Simulation summary

- amorphous In-Zn oxide (In:Zn = 1:3), Zn atom (bonded to 3 O; to 4 O without the defect; 2.82 Å from the defect) at an O vacancy with one H 3.7 Å away (charge -1; as H on metal; the missing O was bonded to 4 Zn; the metals nearest to the vacant site are Zn at 1.3 Å, Zn at 1.7 Å, Zn at 1.7 Å, Zn at 2.8 Å and In at 3.3 Å): DFT-r2SCAN (remark: not checked against measurements; a learned potential made the glass; it may ionize in a larger cell; metals trap two of the electrons, and in HSE06 such forms are almost never as stable as charge +1; includes a lasting rearrangement of the glass; without the cell's charged background, about 0.2 eV higher per unit of positive charge; with the core hole its sign may differ) Zn 1s XPS binding energy shift (initial-state approximation) referenced to the mean of all Zn sites in the defect-free film 0.20 eV, initial-state Zn 1s core-level binding energy shift relative to the same atom in the defect-free structure 0.50 eV